Computed values

Within r²SCAN ΔSCF on r²SCAN+rVV10 geometries, an O atom (bonded to C, and to Hf of the surface; O-C 1.18 Å, O-surface Hf 2.43 Å) of intact adsorbed CoCp(CO)2 on hydroxylated monoclinic HfO2(-111), with 2.3 terminal OH and 2.3 bridging OH per nm² (coverage 0.76 per nm²) (remark: not checked against measurements; a bond of the surface opens) is found to have an initial-state part of the O 1s shift (relative to O bonded to C in gaseous CoCp(CO)2) of 0.40 eV.
An O atom (in C3H9O3Si; bonded to H and O; accepting an H bond from O, donating an H bond to O) of the adsorbed product of the step O-SiMe3* + O3 → O-SiMe2(CH2-OOOH)* (earlier: SiMe3(NMe2) binds at O-H and loses NMe2 as HNMe2) on α-cristobalite SiO₂(101) slab with single (Q3) silanols at a coverage of 4.9 nm⁻² (adsorbed at an areal density of 0.61/nm²) was studied in r²SCAN ΔSCF on r²SCAN+rVV10 geometries (remark: its lab check passed, but had no case like this; the product may have lower forms), where its O 1s core-level shift excluding final-state screening, relative to the same line of the substrate equals 1.93 eV.